Calculated properties

trigonal BiInAu (11-20) surface in #156, d_slab = 9.4 Å / WC / vacuum work function 4.2 eV